First-principles data

| crystal | case | functional | remark | result |
|---|---|---|---|---|
| cubic SiC (3C, F-43m) with 6.25% of the carbon atoms replaced by nitrogen (3.0×10²¹ cm⁻³) | periodic array of neutral dopants, at the undoped r2SCAN lattice, no spin-orbit coupling | LAK on r2SCAN geometries | not checked against measurements | EF − EC (undoped host with the same number of electrons in jellium) 0.952 eV |
| the L12 Al3Sc(111) / C11b WSi2(110) junction | listed from the bottom up, matched at 4:7 surface cells, strained by up to 2%, each crystal's close-packed rows turned from the last one's by 10° | r2SCAN meta-GGA | this method missed its lab check; an idealized interface | work of adhesion of WSi2 on Al3Sc 2.52 J/m2 |
| gas-phase reaction Ru(C2H5)Cp(CO) + B(OH)(OSiH3)2 → RuH(OB(OSiH3)2)(C2H5)Cp(CO) | second reactant: a molecular model of boron's hydroxyl; surface modeled: silica | PBE0-D3(BJ)//ωB97X-D3(BJ) | not checked against measurements | enthalpy of the singlet transition state relative to the separated reactants at 298 K 81.0 kJ/mol |
| W_5 on the α-cristobalite SiO2(101) surface, surface Cl concentration 4.9 nm⁻² | lowest form found, unreacted with the surface | r2SCAN+rVV10 | this method missed its lab check; may include a change of the surface itself; rests on an intact structure that is metastable against reacting with the surface | dissociation energy for loss of one atom as an isolated adatom 5.12 eV |